Simulation summary

[r2SCAN+rVV10] P4/nmm SnO(001) on Fm-3m K2O(110), fit 2: ideal work of separation (W_sep) = 0.274 J/m^2, shortest interatomic distance across the interface = 3.52 Å, interface dipole = 1.36 eV
[r2SCAN+rVV10] trigonal ZrSe2(0001) grown on rhombohedral Al4C3(0001): ideal work of separation (W_sep) = 0.417 J/m^2, shortest interatomic distance across the interface = 2.90 Å, interface dipole = 1.13 eV
[r2SCAN+rVV10] orthorhombic AlInN2(110) [wurtzite (10-10)] grown on monoclinic BiVO4(11-1), lattice match 3: ideal work of separation (W_sep) = 1.77 J/m^2, shortest interatomic distance across the interface = 1.80 Å, interface dipole = 0.114 eV
[r2SCAN+rVV10] F-43m ZnTe(110) on Cmcm MgTi2O5(001): ideal work of separation (W_sep) = 0.371 J/m^2, shortest interatomic distance across the interface = 1.97 Å, interface dipole = 1.38 eV
[r2SCAN+rVV10] orthorhombic Ag5SbS4(110) grown on rhombohedral Bi2Te2Se(0001): ideal work of separation (W_sep) = 0.251 J/m^2, shortest interatomic distance across the interface = 3.02 Å, interface dipole = 0.201 eV
[r2SCAN+rVV10] hexagonal GaN(10-10) grown on cubic HfO2(111): ideal work of separation (W_sep) = 1.75 J/m^2, shortest interatomic distance across the interface = 1.93 Å, interface dipole = 0.232 eV
[r2SCAN+rVV10] L12 ScRh3(100) grown on cubic CdSe(100) (remark: this method failed a lab check: work of separation): ideal work of separation (W_sep) = 2.53 J/m^2
[r2SCAN+rVV10] C15 YNi2(110) grown on β-Mn-type Mo3Al2C(110), lattice match 2: ideal work of separation (W_sep) = 4.22 J/m^2, shortest interatomic distance across the interface = 2.28 Å, contact potential difference Φ(YNi2) − Φ(Mo3Al2C) = -0.0393 eV
[r2SCAN+rVV10] tetragonal Ta2Se(001) grown on tetragonal TiAl(101): ideal work of separation (W_sep) = 1.15 J/m^2, shortest interatomic distance across the interface = 2.55 Å, contact potential difference Φ(Ta2Se) − Φ(TiAl) = -0.615 eV
[r2SCAN+rVV10] cubic TaC(100) grown on fcc Au(100): ideal work of separation (W_sep) = 2.01 J/m^2, shortest interatomic distance across the interface = 2.27 Å, contact potential difference Φ(TaC) − Φ(Au) = -1.39 eV
[r2SCAN+rVV10] tetragonal AlInP2(112) [zincblende (110)] grown on trigonal SnSe2(0001): ideal work of separation (W_sep) = 0.293 J/m^2, shortest interatomic distance across the interface = 2.25 Å, interface dipole = -0.504 eV
[r2SCAN+rVV10] C2/m TaSb2(10-1) on Pm-3m LaCd(111): ideal work of separation (W_sep) = 2.24 J/m^2, shortest interatomic distance across the interface = 2.97 Å, contact potential difference Φ(TaSb2) − Φ(LaCd) = 2.36 eV
[r2SCAN+rVV10] Im-3m Mo(100) on Fm-3m CsH(100), fit 3 (remark: this method failed a lab check: work of separation): ideal work of separation (W_sep) = 1.09 J/m^2
[r2SCAN+rVV10] Bi(0001) on ZrN(001) (rock salt structure): separation work = 0.970 J/m^2, work of adhesion (lesser of the work of separation and twice the metal surface energy) = 0.622 J/m^2, wetting angle = 0 °, interface spacing = 3.02 Å
[r2SCAN+rVV10] tetragonal CdGeAs2(100) grown on hexagonal LiO(0001): ideal work of separation (W_sep) = 0.607 J/m^2, shortest interatomic distance across the interface = 2.34 Å, interface dipole = 1.38 eV
[r2SCAN+rVV10] trigonal BaMg2As2(0001) grown on monoclinic Te2O5(100): ideal work of separation (W_sep) = 2.36 J/m^2, shortest interatomic distance across the interface = 1.83 Å, interface dipole = -2.57 eV